Calculated properties

gaseous CoCl2(PMe3)⁻, triplet, anion of: dichloro(trimethylphosphine)cobalt; ωB97X-D3(BJ); shortest Co–Cl bond length (central atom to ligand): 2.257 angstrom; longest Co(center)–Cl(ligand) distance: 2.305 angstrom; r(Co-P): 2.202 angstrom; chlorine–cobalt–chlorine angle: 143 deg; narrowest Cl–Co–P angle: 97 deg; maximum Cl-Co-P angle: 120 deg
gaseous CoCl2(NMe3), name: dichloro(trimethylamine)cobalt; ωB97X-D3(BJ); shortest Co–Cl bond length (central atom to ligand): 2.156 angstrom; longest Co(center)–Cl(ligand) distance: 2.172 angstrom; r(Co-N): 2.080 angstrom; chlorine–cobalt–chlorine angle: 146 deg; narrowest Cl–Co–N angle: 104 deg; maximum Cl-Co-N angle: 110 deg
gaseous CoCl2(PH3); PBE0-D3(BJ); shortest Co-Cl distance, centre to ligand: 2.133 angstrom; longest center-to-ligand Co-Cl distance: 2.144 angstrom; interatomic distance between the central cobalt atom and the phosphorus atom of the ligand: 2.394 angstrom; q(Co) of the central atom, IAO: 1.12 e; q(Co) of the central atom from Bader analysis: 1.08 e